LDA predicts that Ni3PtS4 (Fmmm, no. 69) (remark: doubtful: it includes the strain energy of another functional's geometry) has a mixing energy relative to PtS and NiS in the P42/mmc structure of 4.727 meV atom⁻¹.
PBEsol gives a film with its surfaces parallel to the (010) planes of Mg5Rh6Bi (around 13 Å thick, {110} surface in the parent cubic setting, substitutional Li on the outermost Mg sites) a density of electronic states g(E) within roughly 0.2 eV on either side of the Fermi level of 0.718 states/eV per atom.
r²SCAN+SOC gives CrIr3 (Pm-3m, no. 221) a density of electronic states g(E) within roughly 0.4 eV on either side of the Fermi level of 0.716 states/eV per atom, a largest local magnetic moment (spin contribution) of 2.465 μ_B and a maximum on-site orbital magnetic moment (absolute value) of 0.093 μ_B.
PBEsol gives the (100) surface of Cs2CaCl2I2 (I4/mmm) (13.5 Å film) an electron affinity of 1.50 eV.
PBEsol predicts that the Au3Ag2In2(0 0 1) surface (P-1, no. 2) (13.2 Å thick layer) has a theoretical energy band gap of 0.00 eV.
HSE06 predicts that the LaInO3(0 1 0) surface (P21/m, no. 11) (6.1 Å thick layer) has a theoretical minimum direct band gap of 3.919 eV.
WC gives the Pb7S5Se2(1 0 0) surface (P-1, no. 2) (8.2 Å thick layer) an IP of 4.70 eV.
PET-OMat-S (machine-learned potential) gives a neutral Al vacancy in NaTl2AlF6 (Fm-3m) (40-atom cell, from the pure elements) a defect formation enthalpy ΔHf of 12.07 eV.